Gd5Pb3C (#188) was studied in PBE+U, where its magnetic moment per atom equals 2.4 Bohr magnetons per atom.
SrMn7O12 (Im-3) (-1% biaxial strain in the (001) plane) was studied in PBEsol, where its magnetic moment per atom equals 1.3 Bohr magnetons per atom.
Within PBEsol, MnIrCoSn (F-43m) (-1% uniaxial strain along [110]) is found to have a magnetic moment per atom of 1.3 Bohr magnetons per atom.
PbRhF6 (#148) (same cell size and shape as SnRhF6) was studied in LDA, where its magnetic moment per atom equals 0.1 Bohr magnetons per atom.
KSmSe2 (R-3m) (on the lattice of KSmTe2) was studied in PBEsol+SOC, where its magnetic moment per atom equals 1.2 Bohr magnetons per atom.
U2TlSe6 (#71) (ε_biax = +3.6% in the (001) plane) was studied in OFR2 (remark: doubtful: the k-mesh, or the interpolation on it, may be too coarse), where its magnetic moment per atom equals 0.4 Bohr magnetons per atom.
Within TM, PuGa (#139) is found to have a magnetic moment per atom of 2.7 Bohr magnetons per atom.
Within LDA, Pt7Co (#139) (remark: not the ground state) is found to have a magnetic moment per atom of 0.0 Bohr magnetons per atom.